Calculated properties

r2SCAN meta-GGA predicts that O16TiW7 (No. 1) (remark: doubtful: the cell and its end members may not have kept one structure) has an excess enthalpy over a mechanical mixture of P21/c TiO2 and P21/c WO2 of 14.22 meV atom⁻¹.